* Ti impurity at the Σ27 (115)/[1-10] symmetric tilt grain boundary in fcc Cu, substitutional solute on the Cu site, 3.01 atoms nm⁻²: DFT-r2SCAN (remark: may depend on the cell's size) shortest Ti–Ti interatomic distance 2.53 Å, smallest distance between an titanium atom and any copper atom 2.62 Å, Bader charge on the titanium solute 1.11 e, GB expansion along the plane normal, referenced to the clean GB 0.10 Å